Calculated properties

With r2SCAN meta-GGA, we obtain for NbSiSe (space group P4/nmm) a density of 5.80 g/cm³, an energy above competing phases of 26 meV/atom, a cohesive energy of 5.30 eV/atom and a states at Fermi level of 0.36 per eV per atom. With r2SCAN meta-GGA, we obtain for Cs8Te3 (space group Pm-3m) a density of 3.22 g/cm³, an energy above competing phases of 35 meV/atom and a cohesive energy of 2.10 eV/atom. Calculations on SrCrSi2O6 (space group C2/c) with r2SCAN meta-GGA yield a density of 4.02 g/cm³, an energy above competing phases of 75 meV/atom and a cohesive energy of 6.04 eV/atom. With r2SCAN meta-GGA, we obtain for Tl4WO5 (space group I4) (NM calculation) a density of 9.85 g/cm³ and a cohesive energy of 4.49 eV/atom. Calculations on Ba4SbI5 (space group Cmmm) with r2SCAN+rVV10 yield a density of 4.30 g/cm³, an energy above competing phases of 64 meV/atom and a cohesive energy of 3.76 eV/atom. In experiments on LuN (Fm-3m), the density is 11.6 g/cm³ (cubic, 298 K). Calculations on NaCl-type lutetium nitride with DFT (PBE) yield a density of 11.62 g/cm³, an energy above competing phases of -1335 meV/atom, a cohesive energy of 6.48 eV/atom and a states at Fermi level of 0.02 per eV per atom. Calculations on Cr2ZrO8 (space group P-3m1) with r2SCAN+U yield a density of 3.23 g/cm³ and an energy above competing phases of -5 meV/atom. With r2SCAN+rVV10, we obtain for RbBi2CuTeSe3 (space group Cmcm) a density of 6.62 g/cm³, an energy above competing phases of 49 meV/atom and a cohesive energy of 3.13 eV/atom. Calculations on Bi4SnTe7 (space group P-3m1) with r2SCAN+rVV10 yield a density of 7.42 g/cm³, an energy above competing phases of 1 meV/atom and a cohesive energy of 2.87 eV/atom. Calculations on PbMn3O4 (space group I-42m) with r2SCAN+U yield a density of 6.08 g/cm³ and an energy above competing phases of 100 meV/atom. With r2SCAN meta-GGA, we obtain for ordered LuMg0.5Zn0.5Cu (space group Cmcm) a density of 8.64 g/cm³, an energy above competing phases of 97 meV/atom, a cohesive energy of 3.45 eV/atom and a states at Fermi level of 0.62 per eV per atom. Calculations on MnWN2 (space group Pbcm) with r2SCAN meta-GGA yield a density of 10.91 g/cm³ and a cohesive energy of 5.82 eV/atom. With r2SCAN meta-GGA, we obtain for YRu5Si3B (space group P4/nmm) (NM calculation) a density of 8.11 g/cm³, a cohesive energy of 6.14 eV/atom and a states at Fermi level of 0.641 per eV per atom. With r2SCAN meta-GGA, we obtain for TaNbN (space group P31m) a density of 11.91 g/cm³, an energy above competing phases of -4 meV/atom, a cohesive energy of 7.44 eV/atom and a states at Fermi level of 0.34 per eV per atom. Experimentally, CrO2 (P42/mnm) has a density of 4.9 g/cm³ and a cohesive energy of 5.16 eV per atom. Calculations on chromium dioxide (space group Pmmn) with DFT (PBE) yield a density of 3.79 g/cm³, an energy above competing phases of 111 meV/atom, a cohesive energy of 5.25 eV/atom and a states at Fermi level of 0.32 per eV per atom. Calculations on Rb2CaBr4 (space group I4/mmm) with r2SCAN+rVV10 yield a density of 3.31 g/cm³, an energy above competing phases of 38 meV/atom and a cohesive energy of 3.52 eV/atom. With DFT (PBE), we obtain for NiPtAl (space group P-3m1) a density of 11.52 g/cm³, an energy above competing phases of 47 meV/atom, a cohesive energy of 5.25 eV/atom and a states at Fermi level of 0.47 per eV per atom. Calculations on NaFeS2 (space group I-42d) with DFT (PBE) yield a density of 2.58 g/cm³, an energy above competing phases of 41 meV/atom and a cohesive energy of 3.74 eV/atom. With r2SCAN meta-GGA, we obtain for Li2Gd2InSn (space group P-4m2) a density of 6.32 g/cm³, a cohesive energy of 3.15 eV/atom and a states at Fermi level of 0.525 per eV per atom. Calculations on zinc titanium nitride (space group P3m1) with r2SCAN meta-GGA yield a density of 5.54 g/cm³, an energy above competing phases of 44 meV/atom and a cohesive energy of 4.95 eV/atom. Calculations on CsBiSe2 (space group P21/c) with r2SCAN+rVV10 yield a density of 5.69 g/cm³ and a cohesive energy of 3.07 eV/atom. With r2SCAN meta-GGA, we obtain for LuCoAl (space group R-3m) (no spin) a density of 8.87 g/cm³, a cohesive energy of 4.55 eV/atom and a states at Fermi level of 0.646 per eV per atom. With DFT (PBE), we obtain for MgTiN2 (space group P2/c) a density of 4.17 g/cm³ and a cohesive energy of 5.64 eV/atom. With r2SCAN meta-GGA, we obtain for La9Ni2Te8 (space group R-3m) a density of 6.56 g/cm³, an energy above competing phases of 23 meV/atom, a cohesive energy of 4.87 eV/atom and a states at Fermi level of 0.65 per eV per atom.